Crystal	Symmetry	System	Theory	Remark	Zr 3d core-level shift relative to the perfect crystal [eV]
monoclinic ZrO₂	P2₁/c	Mg_Zr defect, charge -2, atom: Zr with 7 O at 1.98 to 2.33 Å, 3.8 Å from the defect	HSE06 ΔSCF on r2SCAN geometries	such values missed their lab check, which had only other elements	-0.52
ordered Hf₀.₅Zr₀.₅O₂	Pc	Hᵢ-C_O associate, polar orthorhombic phase, Hf and Zr in alternate (001) planes, charge +1, on the O site with 2 Zr at 2.04 to 2.16 Å and 1 Hf at 2.13 Å, atom: Zr with 6 O at 2.03 to 2.27 Å and 1 C at 2.12 Å, 2.1 Å from the defect	HSE06 ΔSCF on r2SCAN geometries	such values missed their lab check, which had only other elements	-0.86